We ran DLPNO-CCSD(T)/CBS//B3LYP-D4 plus ωB97M-V/SMD solvation on the SiF2(GeH3)2 + H2O2 reaction yielding SiF2(GeH3)(OGeH3) + H2O in water (solutes in molecular (undissociated) form, 1 M in pure water, implicit solvation only) (remark: checked against only a few measurements) and found that its Gibbs energy of reaction at 25 °C is -483.1 kJ/mol.
When the HF + Si(OH)(GeH3)2(SiH3) reaction yielding SiF(OH)(GeH3)2 + SiH4 in water (solutes in molecular (undissociated) form, 1 M in pure water, implicit solvation only) is calculated with ωB97M-V/C-PCM//B3LYP-D4 (remark: checked against only a few measurements), the Gibbs energy of reaction at 25 °C is -136.0 kJ/mol.
We ran DLPNO-CCSD(T)/CBS//B3LYP-D4 plus ωB97M-V/SMD solvation on the H2O2 + SiF(OH)(SiH3)2 reaction yielding H2O + SiF(OH)(SiH3)(OSiH3) in water (solutes in molecular (undissociated) form, 1 M in pure water, implicit solvation only) (remark: checked against only a few measurements) and found that its Gibbs energy of reaction at 25 °C is -557.9 kJ/mol.
When the conversion of CH3COOH and Si(OH)3(NH2) to Si(OH)3(OC(O)(CH3)) and NH3 in aqueous medium (solutes in molecular (undissociated) form, 1 M in pure water, implicit solvation only) is calculated with LC-ωPBE-D3(BJ)/SMD//B3LYP-D4 (remark: checked against only a few measurements), the Gibbs energy of reaction at 25 °C is -17.1 kJ/mol.
When the aqueous reaction CH3C(O)OOH + SiH(OH)2(SiH3) → CH3COOH + SiH(OH)2(OSiH3) (undissociated molecules at 1 mol/L in pure water, no explicit solvent) is calculated with ωB97M-V/SMD//B3LYP-D4 (remark: checked against only a few measurements), the Gibbs energy of reaction at 25 °C is -552.6 kJ/mol and the electronic energy of reaction is -562.1 kJ/mol.
When the H2O2 + GeH(SiH3)3 reaction yielding H2O + Ge(OH)(SiH3)3 in water (solutes in molecular (undissociated) form, 1 M in pure water, implicit solvation only) is calculated with ωB97M-V/C-PCM//B3LYP-D4 (remark: checked against only a few measurements), the Gibbs energy of reaction at 25 °C is -334.3 kJ/mol.
We ran ωB97M-V/C-PCM//B3LYP-D4 on the formation of TiF2(OH)2 and Ti(OH)4 from HF and Ti(OH)3(OTiF(OH)2) in an aqueous medium (solutes in molecular (undissociated) form, 1 M in pure water, implicit solvation only) (remark: checked against only a few measurements) and found that its Gibbs energy of reaction at 25 °C is -32.1 kJ/mol.
When the aqueous reaction H2O + SiH(OH)2(SiH3) → Si(OH)3(SiH3) + H2 (undissociated molecules at 1 mol/L in pure water, no explicit solvent) is calculated with PBE0-D3(BJ)/SMD//B3LYP-D4 (remark: checked against only a few measurements), the Gibbs energy of reaction at 25 °C is -84.4 kJ/mol.
We ran LC-ωPBE-D3(BJ)/SMD//B3LYP-D4 on the aqueous reaction H2O + [Si(OH)3(OGa(OH)3)]⁻ → Si(OH)4 + [Ga(OH)4]⁻ (solutes in molecular (undissociated) form, 1 M in pure water, implicit solvation only) (remark: checked against only a few measurements) and found that its Gibbs energy of reaction at 25 °C is 19.1 kJ/mol.
We ran r2SCAN-D4/SMD//B3LYP-D4 on the solution-phase reaction Sn(OH)3(OSi(OH)3) + H3PO4 = Sn(OH)3(OP(O)(OH)2) + Si(OH)4 (as written, in water) (solutes in molecular (undissociated) form, 1 M in pure water, implicit solvation only) (remark: checked against only a few measurements) and found that its Gibbs energy of reaction at 25 °C is -10.5 kJ/mol.
When the HF + SiH(OH)(GeH3)2 reaction yielding SiHF(OH)(GeH3) + GeH4 in water (solutes in molecular (undissociated) form, 1 M in pure water, implicit solvation only) is calculated with DLPNO-CCSD(T)/CBS//B3LYP-D4 plus ωB97M-V/SMD solvation (remark: checked against only a few measurements; the continuum hydrates HF too weakly), the Gibbs energy of reaction at 25 °C is -124.3 kJ/mol.
When the aqueous reaction H2O + Sn(OH)2(CH3)(OSn(OH)3) → Sn(OH)3(CH3) + Sn(OH)4 (undissociated molecules at 1 mol/L in pure water, no explicit solvent) is calculated with ωB97M-V/SMD//B3LYP-D4 (remark: checked against only a few measurements), the Gibbs energy of reaction at 25 °C is -7.1 kJ/mol and the electronic energy of reaction is 26.0 kJ/mol.